Calculated properties

- intermetallic IrCo₂Ni in P4/mmm: PET-OMat-S (machine-learned potential) (remark: not the ground state) energy of formation 0.06 eV per atom
- phenacite-type germanium(IV) nitride, biaxial ε∥ = -2.4%, (0001) plane: WC energy relative to the unstrained cell 17.19 meV/atom, mean in-plane stress, positive in tension -9.342 GPa
- BeHgZnTe3 in Cm: r²SCAN energy of formation -0.39 eV per atom
- Hf1 O6 Si2 in C222: PBEsol density 3.598 g/cm³, mean distance to the nearest neighbour 1.657 Å, lattice constant a 5.189 Å, lattice constant c 5.983 Å
- titanium tungsten silicide (TiW₃Si₈) in Immm: r²SCAN volume 13.5 Å³ per atom
- AgCl (silver(I) chloride) in P6₃mc: r²SCAN (remark: doubtful: it includes the strain energy of another functional's geometry) energy relative to the rocksalt structure 51.19 meV/atom
- barium titanium zirconium oxide (Ba₃Ti₂ZrO₉) in Cmmm: r²SCAN longest distance from Ti to its first shell of neighbours 2.045 Å
- Pb3ZrTi2O9 in Pmm2, +2% biaxial strain in the (010) plane: GLLB-SC (remark: doubtful) mean electron mass 1.62 electron masses
- GeTaNbO6 in P42nm: LDA (remark: doubtful: it includes the strain energy of another functional's geometry) energy of formation -2.66 eV per atom
- Cr1 O6 Te1 in Pm: PBE+D3(BJ) (remark: doubtful) hole mass (harmonic mean over directions) 6.223 m_e
- cubic Ba₂BiTaO₆ in Fm3̄m: PBE lattice constant a 8.666 Å, density 7.762 g/cm³, mean distance to the nearest neighbour 2.245 Å
- intermetallic PtCuIn in F4̄3m: PBE (remark: without LO-TO splitting) top optical phonon 215 cm⁻¹